Simulation summary

the (11-20) Cu2Ag surface in P3112, #151 (8.4 Å film) was studied in AM05, where its density of electronic states g(E) within roughly 0.2 eV on either side of the Fermi level equals 0.263 states/eV per atom.

the (110) InCrHf2 surface in P4/mmm, #123 (4.6 Å film) was studied in TASK (remark: doubtful), where its density of electronic states g(E) within roughly 0.2 eV on either side of the Fermi level equals 0.977 states/eV per atom.

AlPt2CaSi in P4/nmm, #129 was studied in PBEsol, where its density of electronic states g(E) within roughly 0.2 eV on either side of the Fermi level equals 0.585 states/eV per atom.

the (101) PdNb2 surface in I4/mcm, #140 (7.9 Å film) was studied in r²SCAN, where its density of electronic states g(E) within roughly 0.2 eV on either side of the Fermi level equals 1.010 states/eV per atom.

Within SOGGA, the (110) Co3MoW2 surface in Pmm2, #25 (8.5 Å film) is found to have a density of electronic states g(E) within roughly 0.2 eV on either side of the Fermi level of 1.294 states/eV per atom.

A (001) thin film of Cu4Au5 (about 7 Å thick, with Ag for the outermost Au) was studied in r²SCAN, where its density of electronic states g(E) within roughly 0.2 eV on either side of the Fermi level equals 0.251 states/eV per atom.

Within HSE06, the (110) surface of Sc5Al3 in P4/mmm (4.4 Å film) is found to have a density of electronic states g(E) within roughly 0.2 eV on either side of the Fermi level of 0.800 states/eV per atom.

the (001) In2Au6Pd surface in C2/m, #12 (8.0 Å film) was studied in TM, where its density of electronic states g(E) within roughly 0.2 eV on either side of the Fermi level equals 0.365 states/eV per atom.